Computed values

gas-phase dissociative ionization e⁻ + Al(OiPr)2 → Al(OiPr)⁺ + OiPr + 2 e⁻ / B2GP-PLYP-D3(BJ)//ωB97X-D3(BJ) (remark: not checked against measurements) / thermochemical threshold energy at 0 K: 11.31 eV
ferroelectric lithium metaniobate, tin replacing niobium / DFT-r2SCAN / Bader charge of the Sn atom (defect charge +3): 2.58 e / Bader charge of the Sn atom (defect charge -1): 2.61 e
dissociation of adsorbed SiCl2 into adsorbed SiCl and Cl on the Si-terminated (111) surface of C54-phase TiSi2 with 17.6 preadsorbed Si atoms per nm², 1.36 nm² cell / harmonic transition-state theory on optB88-vdW//rev-vdW-DF2 (remark: the same calculation in rev-vdW-DF2 missed its lab check on clean surfaces' barriers; the layer has a lower arrangement that the search missed; the surface itself rearranges; the layer rearranges into a lower form than its reference; the search may have missed a lower arrangement of the layer) / log10 of the reaction probability per collision from the gas (300 °C): 0.0
amorphous Al2O3 with 7.2 OH/nm², H2 adsorbed on a full inhibitor layer of HCOOH (bound by HCOOH + OH* → CHO2* + H2O; 4.5 per nm²), 1.11 nm² cell / transition-state theory on r2SCAN+rVV10 (remark: this method missed its lab check on layers' densities and losses; one patch of a glass that a learned potential made; the slab has a lower form) / log10 of the rate constant of molecular desorption in s⁻¹ (350 °C): 13.0 / log10 of the rate constant of molecular desorption in s⁻¹ (450 °C): 13.0
amorphous indium gallium zinc oxide with an atomic ratio of In:Ga:Zn = 4:1:1, O atom (of those within 4 Å) whose 1s level changes most at an O vacancy holding one H (charge -1; with two electrons trapped on metals) / LAK ΔSCF on r2SCAN geometries (remark: not checked against measurements; a learned potential made the glass; without the cell's charged background, about 0.2 eV higher per unit of positive charge; most sites may ionize in a larger cell; some sites aren't minima in HSE06; some sites include a lasting rearrangement of the glass; most sites are probably less stable than at charge +1) / core-level O 1s binding-energy shift (relative to its element's mean in the defect-free film, mean over 10 sites): -0.41 eV / core-level O 1s binding-energy shift (relative to its element's mean in the defect-free film, lowest of 10 sites): -0.99 eV / core-level O 1s binding-energy shift (relative to its element's mean in the defect-free film, highest of 10 sites): 0.13 eV
(0001) face of beta-Si3N4 carrying 6.0 NH2 sites and 6.0 NH sites per nm², band of the antisymmetric deformation of CH3 bonded to Si (4 modes per cell) at the reacting site after the step N-H* + SiMe3(NMe2) → N-SiMe2(NMe2)* + CH4, 1.5 nm² cell / r2SCAN+rVV10 (remark: not checked against measurements; the product may have lower forms) / infrared intensity (per cell, field normal to the surface): 1.3 km/mol
the reaction Ta((CH3)3CN)* → Ta* + (CH3)3CN* on Si-terminated TaSi2(10-12) / r2SCAN+rVV10//rev-vdW-DF2 (remark: the same calculation in rev-vdW-DF2 missed its lab check) / activation barrier from the adsorbed reactant: 1.26 eV
CuAu-I ordered InGaAs2 [P-4m2], Ga on As's site, an ordered alloy, in its lowest form at each charge / DD-r2SCAN (remark: not checked against measurements) / relaxation volume (charge -1, Fermi level at the valence band top): 3.2 Å³ / relaxation volume (charge -1, Fermi level at the conduction band bottom): -12.8 Å³ / slope of the formation energy with tensile biaxial strain in the (001) plane (charge -1, Fermi level at the valence band top): 61 meV/% / slope of the formation energy with tensile strain under uniaxial stress along [100] of the tetragonal cell (charge -1, Fermi level at the valence band top, minimum over orientations): -7 meV/% / slope of the formation energy with tensile strain under uniaxial stress along [100] of the tetragonal cell (charge -1, Fermi level at the valence band top, maximum over orientations): 67 meV/%
a-InGaO (In:Ga = 2:1), O atom (bonded to 2 In and 1 Ga; 3.05 Å from the defect) at an O vacancy (charge 0; the missing O was bonded to 2 In and 1 Ga; nearest metals In at 1.7 Å, In at 1.7 Å, Ga at 2.6 Å, Ga at 3.1 Å and Ga at 3.3 Å) / HSE06 on r2SCAN geometries (remark: such values missed their lab check; a learned potential made the glass; it may ionize in a larger cell) / quadrupole coupling C_Q of ¹⁷O: 6.19 MHz
F⁻ attack on a B(OH)2-NHSiH3 cluster representing SiBN with B–N bond rupture in aqueous medium, 3 further explicit waters, etchant at 1 mol/L, associative path / PBE0-D3(BJ)/SMD//B3LYP-D4 (remark: this method missed its lab check) / Gibbs energy barrier at 25 °C (largest rise from the reactants or any minimum reached first): 69.1 kJ/mol / log10 of the Eyring rate per bond in s⁻¹ (25 °C, 1 mol/L of etchant): 0.7
bare Mo(110), TiCl4 adsorbed, 1.12 nm² cell, gas at 10 Pa / transition-state theory on rev-vdW-DF2//r2SCAN+rVV10 (remark: this method missed its lab check on desorption; the adsorbed molecule has a nearly broken bond) / log10 of the equilibrium fractional coverage by the intact molecule, ignoring reactions (250 °C): 0.0
Li + Ir system (two neutral atoms in free space), lowest electronic state found, relative to the separate atoms / scalar-relativistic LDA (remark: not checked against measurements; lacks spin-orbit coupling, which matters here) / interaction energy (0.7 Å apart): 117.9 eV / interaction energy (0.8 Å apart): 69.19 eV / interaction energy (0.9 Å apart): 40.60 eV / interaction energy (1 Å apart): 23.70 eV / interaction energy (1.1 Å apart): 13.77 eV / interaction energy (1.2 Å apart): 7.997 eV